Computed values

## amorphous InZnO_x (In/Zn = 2/1), O atom (bonded to 3 In and 1 Zn; 2.61 Å from the defect) at interstitial H (charge -1; as H on metal; nearest metals Zn at 1.7 Å, In at 2.1 Å, In at 2.2 Å, In at 3.0 Å and In at 3.0 Å)
LAK on r²SCAN geometries results
remark: such values missed their lab check; a learned potential made the glass; usually not the lowest form at this charge
nuclear quadrupole coupling constant C_Q of ¹⁷O: -2.90 MHz

## amorphous InZnO_x (In/Zn = 1/1), O atom (bonded to 2 In and 2 Zn; 3.96 Å from the defect) at interstitial H (charge +1; as a hydroxyl; nearest metals Zn at 2.3 Å, Zn at 2.3 Å, Zn at 2.6 Å, Zn at 2.9 Å and In at 3.0 Å)
HSE06 on r²SCAN geometries results
remark: such values missed their lab check; a learned potential made the glass
nuclear quadrupole coupling constant C_Q of ¹⁷O: 2.64 MHz